DFT results

Pb3Sn2Si3 (Cmm2), -1% biaxial strain parallel to (001)
functional: DFT (r2SCAN)
density of states within about 0.2 eV of the Fermi energy: 0.126 states/eV per atom
energy relative to the unstrained structure: 1.383 meV/atom
direction-averaged in-plane stress σ_ip (positive for tension): -0.727 GPa

Pt2BaAs (I-42d), -2% uniaxial strain parallel to [110]
functional: DFT (LDA)
remark: doubtful
density of states within about 0.2 eV of the Fermi energy: 0.274 states/eV per atom

CsCl-type iron monosilicide, +2% biaxial strain parallel to (111)
functional: N12-SX
density of states within about 0.2 eV of the Fermi energy: 0.034 states/eV per atom
energy relative to the unstrained structure: 10.60 meV/atom
direction-averaged in-plane stress σ_ip (positive for tension): 8.519 GPa

RuWMo4 (P4/mmm), in the unit cell of Ta4WRu
functional: hybrid DFT (HSE06)
density of states within about 0.2 eV of the Fermi energy: 0.676 states/eV per atom

Fe2SnGe (Fm-3m)
functional: DFT-PBEsol
density of states within about 0.2 eV of the Fermi energy: 0.603 states/eV per atom
mean magnitude of the group velocity on the Fermi surface: 2.085 10⁵ m/s
Hill-averaged shear modulus G_H: 24.83 GPa
Young's modulus E in the Hill approximation: 71.26 GPa
elastic modulus C11: 304.4 GPa
elastic modulus C12: 120.7 GPa

dimanganese nitride (P63/mmc), at a pressure of 4 GPa
functional: HISS
density of states within about 0.2 eV of the Fermi energy: 0.301 states/eV per atom

InSr3O (Pm-3m), (001) plane strained biaxially by +2%, remaining dimensions unchanged
functional: DFT (r2SCAN)
density of states within about 0.2 eV of the Fermi energy: 0.819 states/eV per atom
intraband plasma frequency ω_p (isotropic average): 3.077 eV
ω_p (basal plane): 3.010 eV
Drude plasma energy ħω_p along the c axis: 3.207 eV
directionally averaged resistivity–mean free path product: 22.18 10⁻¹⁶ Ω m²
basal-plane resistivity scaling figure of merit (ρ_0λ): 23.83 10⁻¹⁶ Ω m²

VO3 (P6322)
functional: DFT (LDA)
remark: doubtful: the run may have ended in a false, metastable or unconverged electronic or spin state
density of states within about 0.2 eV of the Fermi energy: 0.807 states/eV per atom
maximum atom-resolved spin moment: 0.000 μ_B

InCu5 (C2/m), -1.5% biaxial strain parallel to (001)
functional: DFT (r2SCAN)
density of states within about 0.2 eV of the Fermi energy: 0.295 states/eV per atom
energy relative to the unstrained structure: 4.829 meV/atom
direction-averaged in-plane stress σ_ip (positive for tension): -4.033 GPa

AuPd4La (Cmmm)
functional: DFT (LDA)
density of states within about 0.2 eV of the Fermi energy: 0.561 states/eV per atom

RuAgZnSn (F-43m)
functional: DFT (r2SCAN)
density of states within about 0.2 eV of the Fermi energy: 0.532 states/eV per atom
mean magnitude of the group velocity on the Fermi surface: 6.155 10⁵ m/s

LiCuPt2 (Fm-3m), in the unit cell of Pt2CuZn
functional: r2SCAN+D3(BJ)-ATM
density of states within about 0.2 eV of the Fermi energy: 0.674 states/eV per atom
mean magnitude of the group velocity on the Fermi surface: 3.965 10⁵ m/s

Sn2Hf (Cmcm)
functional: DFT (LDA)
density of states within about 0.2 eV of the Fermi energy: 0.376 states/eV per atom

LaRhP (P-6m2)
functional: DFT (r2SCAN)
density of states within about 0.2 eV of the Fermi energy: 0.619 states/eV per atom
mean magnitude of the group velocity on the Fermi surface: 4.465 10⁵ m/s
intraband plasma frequency ω_p (isotropic average): 4.423 eV
ω_p (basal plane): 5.257 eV
Drude plasma energy ħω_p along the c axis: 1.848 eV
directionally averaged resistivity–mean free path product: 13.47 10⁻¹⁶ Ω m²

Sn2Sc2La2N (I4/mmm)
functional: DFT (r2SCAN)
density of states within about 0.2 eV of the Fermi energy: 0.889 states/eV per atom

Sc2PBi (P63/mmc), (11-20) plane strained biaxially by +1.5%, remaining dimensions unchanged
functional: r2SCAN+SOC
density of states within about 0.2 eV of the Fermi energy: 0.478 states/eV per atom
energy relative to the unstrained structure: 5.891 meV/atom
direction-averaged in-plane stress σ_ip (positive for tension): 2.673 GPa

LaAg3Zn2 (P6/mmm), on the lattice of LaPt3Zn2
functional: HSEsol
density of states within about 0.2 eV of the Fermi energy: 0.473 states/eV per atom

MoWGeSi3 (Amm2)
functional: DFT (LDA)
density of states within about 0.2 eV of the Fermi energy: 0.103 states/eV per atom

Cu4ZrMg (F-43m)
functional: DFT (r2SCAN)
density of states within about 0.2 eV of the Fermi energy: 0.405 states/eV per atom

SnIn3Sr2 (Cm)
functional: BEEF-vdW
density of states within about 0.2 eV of the Fermi energy: 0.437 states/eV per atom

AlNi2Pd (P4/mmm), at a pressure of 7.5 GPa
functional: DFT (r2SCAN)
density of states within about 0.2 eV of the Fermi energy: 0.587 states/eV per atom
mean magnitude of the group velocity on the Fermi surface: 3.350 10⁵ m/s
spin polarisation of the electronic states near the Fermi level: -64.58 %
maximum atom-resolved spin moment: 0.431 μ_B

CuCoMn2Y2Ge4 (C222)
functional: DFT-PBEsol
density of states within about 0.2 eV of the Fermi energy: 0.787 states/eV per atom
Hill-averaged shear modulus G_H: 56.77 GPa
Young's modulus E in the Hill approximation: 143.9 GPa
maximum atom-resolved spin moment: 2.767 μ_B
Poisson's ratio (Voigt–Reuss–Hill average): 0.267
v_L (polycrystal): 4.992 km/s

SrLa2Hg3 (P4/mmm), +3% shear strain between [100] and [001]
functional: DFT-PBEsol
density of states within about 0.2 eV of the Fermi energy: 0.999 states/eV per atom
energy relative to the unstrained structure: 2.042 meV/atom
shear stress σ_s: 0.747 GPa

Ti2Se (P63/mmc), on the lattice of Hf2Se
functional: LAK
density of states within about 0.2 eV of the Fermi energy: 0.892 states/eV per atom

AlCuNi2 (Fm-3m)
functional: WC
density of states within about 0.2 eV of the Fermi energy: 0.574 states/eV per atom
mean magnitude of the group velocity on the Fermi surface: 4.789 10⁵ m/s
ΔE (vs. P4/mmm phase): 35.98 meV/atom

Ga2FeSi (P63/mmc), -2.4% biaxial strain parallel to (0001)
functional: DFT-PBEsol
density of states within about 0.2 eV of the Fermi energy: 0.408 states/eV per atom
energy relative to the unstrained structure: 17.78 meV/atom
direction-averaged in-plane stress σ_ip (positive for tension): -9.439 GPa

AuAsTe4 (C2/m), -1.5% uniaxial strain parallel to [100]
functional: optB86b-vdW
density of states within about 0.2 eV of the Fermi energy: 0.467 states/eV per atom

Zn2YGe (P4/mmm), +0.8% biaxial strain parallel to (001)
functional: DFT-PBEsol
density of states within about 0.2 eV of the Fermi energy: 0.291 states/eV per atom
mean magnitude of the group velocity on the Fermi surface: 8.880 10⁵ m/s
energy relative to the unstrained structure: 1.346 meV/atom
direction-averaged in-plane stress σ_ip (positive for tension): 1.526 GPa

GaAg2Sr (R-3m), +1.6% strain along [1-100], no Poisson relaxation
functional: r2SCAN+D3(BJ)-ATM
density of states within about 0.2 eV of the Fermi energy: 0.470 states/eV per atom
mean magnitude of the group velocity on the Fermi surface: 7.015 10⁵ m/s
axial stress under uniaxial loading (tensile positive): 1.601 GPa

TaW2Nb (Pm)
functional: MS-B86bl
density of states within about 0.2 eV of the Fermi energy: 0.712 states/eV per atom
mean magnitude of the group velocity on the Fermi surface: 5.840 10⁵ m/s

V3P (Pm-3n)
functional: r2SCAN+SOC
remark: doubtful: the average over energy may be far from the value at the Fermi level itself, and can even change the other way
density of states within about 0.2 eV of the Fermi energy: 0.590 states/eV per atom

Zr2Hf2O (P4/mmm)
functional: DFT (LDA)
density of states within about 0.2 eV of the Fermi energy: 0.729 states/eV per atom